Calculated properties

| Formula | Symmetry | Method | Remark | Energy of mixing from MnSc2S2Se2 and MnAl2S2Se2 in the P1 structure [meV/atom] |
|---|---|---|---|---|
| AlScMnS2Se2 | P1, #1 | TPSS | doubtful: it includes the strain energy of another functional's geometry | 3.581 |